Mo2 O15 P4 in P21; r2SCAN+DMFT at 600 K with no U on the anions, paramagnetic, at long wavelengths; static electronic refractive index (DFT+DMFT) 1.80
Mn2 O6 Pt1 in Pbcn, double counting: following, bands: pbesol, kelvin: 600, wavelength: 633; PBEsol+DMFT at 600 K with no U on the anions, paramagnetic, at long wavelengths; static electronic refractive index (DFT+DMFT) 3.29
Ge2 O7 V2 in C2/c; r2SCAN+DMFT at 600 K with no U on the anions, paramagnetic, at long wavelengths; static electronic refractive index (DFT+DMFT) 2.04
O4 Ta1 Ti1 in P21/c, u: 5.0, double counting: following, bands: r2scan, kelvin: 600, wavelength: 5000; r2SCAN+DMFT at 600 K with U = 5 eV and no U on the anions, paramagnetic, at long wavelengths; static electronic refractive index (DFT+DMFT) 2.69
Nb6 O11 V3 in Cm; r2SCAN+DMFT at 600 K with no U on the anions, paramagnetic, at long wavelengths; static electronic refractive index (DFT+DMFT) 3.33
MgV2O5 in Cmcm, double counting: following, bands: r2scan, kelvin: 600, wavelength: 633; r2SCAN+DMFT at 600 K with no U on the anions, paramagnetic, at long wavelengths; static electronic refractive index (DFT+DMFT) 2.06
O8 Ti1 V6 in I-42m, double counting: following, bands: r2scan, kelvin: 600, wavelength: 633; r2SCAN+DMFT at 600 K with no U on the anions, paramagnetic, at long wavelengths; static electronic refractive index (DFT+DMFT) 2.25
Ge1 Ni7 O12 in P1; r2SCAN+DMFT at 600 K with no U on the anions, paramagnetic, at long wavelengths; static electronic refractive index (DFT+DMFT) 3.74
Mg1 O4 V2 in I41/a, double counting: following, bands: r2scan, kelvin: 600, wavelength: 633; r2SCAN+DMFT at 600 K with a U on the anions, paramagnetic, at long wavelengths; static electronic refractive index (DFT+DMFT) 1.92